Calculations on Ta replacing Ca in lakargiite (calcium zirconium trioxide) (sublattice concentration 1/8) with HSE06 yield a calculated largest energy gap near the Fermi level of 3.649 eV, a calculated energy of the lowest unoccupied state relative to the highest occupied state of 1.589 eV, a total magnetic moment per cell of 1 Bohr magnetons and a largest on-site spin moment of 0.416 Bohr magnetons.
Calculations on tetragonal RuPt4Pd(1 1 0) surface (P4/mmm, #123) (film thickness 7.7 Å) with r2SCAN yield an avg. NN distance r_NN of 2.654 Å, a film thickness (nucleus to nucleus) of 5.964 Å and a shortest nearest-neighbor distance of 2.544 Å.
With HSE06, we obtain for a neutral O interstitial in Ge3Si7C2 (P3m1) (36-atom cell) (remark: doubtful: the cells may differ in a second way, such as a distortion that only some of them made, so their differences needn't come from the stated change) a near-Fermi-level density of states (DOS, window half-width ≈ 0.4 eV) of 0.037 states/eV per atom.
Calculations on Os replacing Ru in rhombohedral PdRuF6 (R-3, #148) (sublattice concentration 1/4) with r2SCAN-L (remark: doubtful: it includes the strain energy of another functional's geometry) yield a substitution energy of 0.7 eV.
Calculations on a freestanding sheet of monoclinic TiSnPtS6 (Cm, #8) (1-layer) with optB86b-vdW yield a valence band maximum below the vacuum level of 6.3 eV.
Calculations on La2Lu4IrTe2 (Amm2) with vdW-DF2 yield an E_form of -0.7 eV per atom.
Calculations on Nb3Ag2 (I4/mmm) with PBEsol yield an average volume per atom of 17 Å3/atom.
Calculations on a neutral C interstitial in monoclinic ZrNb4CrC6 (P2/m, #10) (24 atoms per supercell, pure elements as reference) with MACE-MPA-0 (machine-learned potential) (remark: not the ground state) yield an E_f of 1.9 eV.
With HSE06, we obtain for orthorhombic Ba3MgGe2(0 1 0) surface (Ibam, #72) (film thickness 7.7 Å) a calculated minimum direct band gap of 0.437 eV.
With r2SCANh, we obtain for a neutral O vacancy (site 3 of 3) in LaCuO3 (P21/c) (40-atom cell) a calculated energy of the lowest unoccupied state relative to the highest occupied state of 0.945 eV.
Calculations on Y substituting for Np in NpO2 (Fm-3m) (1 in 8) with B3PW91 yield a total magnetic moment per cell of 20 Bohr magnetons and a largest on-site spin moment of 2.945 Bohr magnetons.
With OFR2, we obtain for orthorhombic Ti4GaN2 (Cmcm, #63) (remark: doubtful: it includes the strain energy of another functional's geometry) an E_form of -1.4 eV per atom.